DFT-r2SCAN predicts that Li₆MgO₄ (space group Cmcm) has a formation enthalpy of -2.09 eV per atom.

DFT-r2SCAN gives Pd3Al4Ge (space group R3m) a formation enthalpy of -0.65 eV per atom.

r2SCANh gives Ag₁₆Cd₈Ge₇SeS₃₂ (space group P1) (spin polarization neglected) a formation enthalpy of -0.43 eV per atom.

r2SCAN+rVV10 predicts that Sn₄SbTe₂ (space group R-3m) has a formation enthalpy of -0.08 eV per atom.